Calculated properties

When C on Ga's site at the As core of the Frank partial of vacancy type in gallium arsenide (GaAs) in F-43m, cubic (Burgers vector 1/3⟨111⟩, line along ⟨110⟩, fault plane (111), lowest core structure found, one defect per 16.0 Å of line) is calculated with HSE06 on r²SCAN geometries (remark: not checked against measurements), the thermodynamically stable defect charge state at the core, midgap Fermi level is 0.00 e, the lowest-formation-energy charge state in the bulk crystal, EF at midgap is 1 e, the charge transition level ε(+1/0) at the dislocation core, relative to the bulk VBM is 0.57 eV, the charge transition level ε(0/-1) at the dislocation core, relative to the bulk VBM is 1.03 eV, the (+1/0) transition level above the bulk valence band maximum for the defect in bulk material is 1.20 eV and the (0/-1) transition level above the bulk valence band maximum for the defect in bulk material is 1.21 eV. We ran HSE06 on r²SCAN geometries on W on Si's site at the C core of the Frank partial of vacancy type in SiC in P6_3mc, hexagonal (4H polytype, Burgers vector 1/4[0001], line along ⟨11-20⟩, fault plane (0001), lowest core structure found, one defect per 12.3 Å of line) (remark: not checked against measurements) and found that its thermodynamically stable defect charge state at the core, midgap Fermi level is 0.00 e, its lowest-formation-energy charge state in the bulk crystal, EF at midgap is 1 e, its charge transition level ε(+1/0) at the dislocation core, relative to the bulk VBM is 1.37 eV, its (+2/+1) transition level above the bulk valence band maximum for the defect in bulk material is 1.03 eV, its (+1/0) transition level above the bulk valence band maximum for the defect in bulk material is 1.69 eV and its (0/-1) transition level above the bulk valence band maximum for the defect in bulk material is 3.13 eV. We ran HSE06 on r²SCAN geometries on interstitial Na at the perfect screw dislocation in Si in Fd-3m, cubic (Burgers vector 1/2⟨110⟩, line along ⟨110⟩, core structure: glide set, reconstructed with a double period, one defect per 15.4 Å of line) (remark: not checked against measurements) and found that its thermodynamically stable defect charge state at the core, midgap Fermi level is 1 e and its lowest-formation-energy charge state in the bulk crystal, EF at midgap is 1 e.